Calculated properties

We ran DFT-r2SCAN on Sn3GeO8 (Pmmm, orthorhombic) ((010) biaxial strain, ε = -0.5%) and found that its calculated Eg (direct) is 1.634 eV.